Calculated properties

We ran r²SCAN on the (010) surface of Ca2MgRuO6 (P21/c) (ending in O over O) and found that its μ_loc (topmost Ru atoms) is 0.57 μB.
We ran r²SCAN on ThCr2Si2-type Co₂P₂Sr(101) surface (#139) (P-terminated, with Co beneath) and found that its μ_loc (topmost Co atoms) is 1.02 μB.
We ran r²SCAN+U on Ca₄Mn₂O₇(001) surface (#64) (O-terminated, with Ca₂MnO₂ beneath) and found that its μ_loc (topmost Mn atoms) is 3.08 μB.
When Ca₂Fe₃O₈(1̄11) surface (#2) (O-terminated, with O and O beneath) is calculated with r²SCAN+U, the μ_loc (topmost Fe atoms) is 3.08 μB.
When Fe₇O₂₄P₆(001) surface (#2) (O-terminated, with FeO beneath) is calculated with r²SCAN+U, the μ_loc (topmost Fe atoms) is 3.78 μB.
We ran r²SCAN on cerium oxytelluride(001) surface (#139) (terminated by half a layer of Te, with Ce beneath) and found that its μ_loc (topmost Ce atoms) is 0.91 μB.
We ran r²SCAN on CCoGd(100) surface (#131) (terminated by half a layer of Gd₂C, with Co₂C beneath) and found that its μ_loc (topmost Gd atoms) is 6.93 μB and its μ_loc (topmost Co atoms) is 1.08 μB.
When the (110) surface of cubic Laves phase YCo2 (Fd-3m) (ending in half a plane of Co over YCo) is calculated with r²SCAN, the μ_loc (topmost Co atoms) is 1.92 μB and the μ_loc (topmost Y atoms) is 0.23 μB.
When Ir₄Mn(110) surface (#87) (terminated by half a layer of Mn, with Ir beneath) is calculated with r²SCAN, the μ_loc (topmost Mn atoms) is 4.11 μB.
When F₆MgRh(0001) surface (#148) (terminated by half a layer of Mg, with 3 F beneath) is calculated with r²SCAN, the μ_loc (topmost Rh atoms) is 0.54 μB.
When MnO₈TaV₂(010) surface (#65) (terminated by 2 O, with MnTaV₂O₄ beneath) is calculated with r²SCAN, the μ_loc (topmost Mn atoms) is 3.87 μB.
We ran r²SCAN on MnSiSm(103) surface (#129) (Si-terminated, with Sm, Mn and Si beneath) (remark: 4f moments left out) and found that its μ_loc (topmost Mn atoms) is 3.66 μB.
We ran r²SCAN on the (100) surface of tau-MnAl (P4/mmm) (ending in half a plane of Mn over Al) and found that its μ_loc (topmost Mn atoms) is 3.95 μB.
We ran r²SCAN+U on O₉P₂VZn₂(100) surface (#108) (terminated by half a layer of VO, with O beneath) and found that its μ_loc (topmost V atoms) is 0.72 μB.
We ran r²SCAN on FeMnSc(001) surface (#74) (terminated by half a layer of Mn, with Sc beneath) and found that its μ_loc (topmost Mn atoms) is 4.10 μB and its μ_loc (topmost Fe atoms) is 2.27 μB.
When FeHfO₆Sb(100) surface (#102) (terminated by 3 O, with FeHfSb beneath) is calculated with r²SCAN+U, the μ_loc (topmost Fe atoms) is 3.81 μB.